collision-limit rate theory on PW6B95-D3(BJ)//ωB97X-D3(BJ) predicts that the gas-phase protolysis Cu(P(CH3)3)(acac) + CH3OH → Cu(P(CH3)3)(CH3O) + Hacac (Hacac: acetylacetone (enol), acac: acetylacetonate) (remark: the same calculation in ωB97M-V missed its lab check on rates; no saddle was found, and the real rate may be far lower) has a log10 of an upper bound on the rate constant in cm³ molecule⁻¹ s⁻¹ (100 °C, high-pressure limit) of -19.9, a log10 of an upper bound on the rate constant in cm³ molecule⁻¹ s⁻¹ (200 °C, high-pressure limit) of -17.4, a log10 of an upper bound on the rate constant in cm³ molecule⁻¹ s⁻¹ (300 °C, high-pressure limit) of -15.8 and a log10 of an upper bound on the rate constant in cm³ molecule⁻¹ s⁻¹ (400 °C, high-pressure limit) of -14.7. LAK with a full core hole on r2SCAN geometries gives an O atom (neighbours Ga at 1.88 Å (which has 4 O), Zn at 1.94 Å (4 O), In at 2.33 Å (5 O); 1.53 Å from the defect) at an O vacancy (charge +2; the missing O was bonded to 2 In, 1 Ga and 1 Zn; nearest metals Ga at 1.7 Å, Zn at 2.1 Å, In at 2.4 Å, In at 2.5 Å and In at 3.5 Å) in In-Ga-Zn oxide (amorphous, 2:3:1 metal atomic ratio) (remark: such values missed their lab check; a learned potential made the glass; includes a lasting rearrangement of the glass) a shift of the onset of the O K-edge absorption (relative to the same atom without the defect) of 0.04 eV and a shift of the centroid of the O K-edge absorption (relative to the same atom without the defect) of -1.11 eV.